Computed values

## GaSiO2(BO3) (P21/c, monoclinic)
DFT-r2SCAN results
cell volume per atom: 12.9 Å³/atom

## SiF4 (I-43m, cubic), (211) face
r2SCAN+rVV10 results
γ_surf: 0.12 J m-2

## CuSnCl3 (R-3c)
DFT-HSE06 results
calculated direct gap E_g^dir: 3.11 eV
calculated fundamental gap including spin–orbit effects: 2.94 eV

## SiO2 (I-42d, tetragonal), compare: structure
LDA against the same structure relaxed again results
total energy in the local density approximation minus that of the lower structure in the attempt's report: 366 meV/atom

## FeSi-type PtGa
DFT-r2SCAN results
cell volume per atom: 14.9 Å³/atom

## Mn4Fe3Sb3 (P-3m1, trigonal)
r2SCAN+rVV10 results
enthalpy of formation: -0.11 eV atom⁻¹

## Co2Pd5Pt2Sn (Cmmm, orthorhombic)
DFT-r2SCAN results
crystal density: 12.93 g/cm3
energy relative to the most stable decomposition products: 53 meV/atom
cohesive energy per atom: 4.67 eV atom⁻¹
total DOS at the Fermi energy: 0.53 per eV per atom

## NaCuHfS3 (Cmcm), (010) surface
DFT-r2SCAN results
remark: may be polar
γ_surf: 0.75 J m-2

## Ti12W16C19 (R3m, rhombohedral)
DFT-r2SCAN results
enthalpy of formation: -0.55 eV atom⁻¹

## CuZn9O10 (P1, triclinic)
r2SCAN+U+rVV10 results
shear modulus of elasticity: 26 GPa
modulus of elasticity in tension: 74 GPa

## Fe21Ga7O40 (C2)
r2SCAN+U results
net magnetization: 0.75 Bohr magnetons per atom

## CaNbO3 (Pnma, orthorhombic), (001) face
DFT-PBEsol results
γ_surf: 1.27 J m-2